Computed values

amorphous InGaZnO4 with a surface OH density of 6.9 nm⁻², surface O atom (bonded to Ga and Zn, and to Ta of the adsorbate; 0.9 Å below the adsorbate-free surface's top heavy atom) beside the adsorbed product of the step O-Ta(NtBu)(NEt2)2* + H2O → O-Ta(NtBu)(NEt2)(OH)* + HNEt2 (earlier: Ta(NtBu)(NEt2)3 binds at O-H and loses NEt2 as HNEt2), at a coverage of 0.86/nm² | r²SCAN+rVV10 (remark: one small patch, and a learned potential made the glass; the surface is metastable, as it has a lower form; the product may have lower forms) | d(O–Ga): 1.80 Å | d(O–Zn): 1.85 Å | O–Ta bond length to the adsorbate: 2.21 Å